First-principles data

We ran r2SCAN+rVV10 on the etch step (*O)2Si(OH)2 + HF(g) → (*O)SiF(OH)2 + *OH (HF breaking the Si-O back bond) on OH-terminated a-SiO2, 4.1 OH/nm² (1.45 nm² cell, Si site starting with 1.60, 1.63, 1.64 and 1.64 Å bonds to O) (remark: not checked against measurements; one patch of a glass that a learned potential made; one site of one small amorphous model; the surface is metastable, as it has a lower form) and found that its initial-state adsorption energy E_ads (negative values indicate binding) is -0.78 eV, its energy change from the separated reactants to the product is -0.58 eV and its reaction energy relative to the separated reactants, at the most favorable site found is -0.83 eV.

We ran r2SCAN+rVV10 on the band of the O-H stretch of weakly hydrogen-bonded OH bonded to two Hf (the lower in wavenumber of 2 such; one mode per cell) at the reacting site before the step O-HfCl3* + H2O → O-HfCl2(OH)* + HCl (earlier: HfCl4 binds at O-H and loses Cl as HCl) on amorphous HfO2 surface model (OH coverage = 6.7 nm⁻²) (cell area 1.2 nm²) (remark: one small patch, and a learned potential made the glass) and found that its average length of the stretching bonds is 0.968 Å, its Cartesian IFC between the bonded atoms in the bond direction is 46.4 eV/Å² and its H-bond contact distance between H and Cl is 2.56 Å.

We ran r2SCAN with semicore states on an O atom (bonded to 1 In, 2 Ga and 1 Zn at 1.85 to 2.21 Å) in amorphous In-Ga-Zn oxide (In:Ga:Zn = 3:2:1) (defect-free, quenched sample 6) (remark: such values missed their lab check; a learned potential made the glass) and found that its ¹⁷O C_Q is 2.71 MHz.

We ran DFT-HSE06 on Cr on the Al site in AlN (charge 0, spin 3/2, about Cs symmetry, nucleus: Al with 4 N at 1.88 to 1.90 Å, 3.13 Å from the atom with the most spin, mean of 2 alike) (remark: the isotropic part lacks core polarization) and found that its isotropic hyperfine parameter a for ²⁷Al is 8.74 MHz and its axial part b of the aluminum-27 hyperfine interaction (A∥ = A_iso + 2b) is 0.80 MHz.

When the etch reaction CdF2(s) + 2 HCOOH(g) → Cd(HCOO)2(g) + 2 HF(g) of bulk CdF2 (space group Fm-3m) is calculated with ωB97M-V//r2SCAN+rVV10 (remark: only r2SCAN+rVV10 has a lab check's verdict), the energy change of the overall reaction per etched atom is 2.37 eV.

We ran LAK on r2SCAN geometries on AlP (F-43m) with Te on 3.12% of the P sites (7.6×10²⁰ cm⁻³) (periodic array of neutral dopants, at the undoped r2SCAN lattice, no spin-orbit coupling) (remark: not checked against measurements) and found that its Fermi energy measured from the bottom of the conduction band for rigid filling of the undoped host bands with as many electrons is 0.324 eV and its g(E_F) of the undoped host in the rigid-band model at equal electron concentration is 4.1e+21 per eV per cm³.

We ran PW6B95-D3(BJ)//ωB97X-D3(BJ) on the reactant complex of the gas-phase ligand exchange W(CH3)2F4 + Al(CH3)3 → W(CH3)3F3 + Al(CH3)2F (singlet) (remark: not checked against measurements) and found that its enthalpy at 298 K with respect to the infinitely separated reactants is -56.8 kJ/mol.

When substitutional Se next to substitutional Pt in Si (lowest formation energy configuration for each q) is calculated with DD-r2SCAN (remark: the spin is unsure), the donor level (0/+) above E_v is 0.71 eV, the rate of change with pressure of E_T − E_V for the (+1/0) level is -3 meV/GPa and the pressure coefficient of the (+1/0) transition level relative to the conduction band, as depth below the CBM is -14 meV/GPa.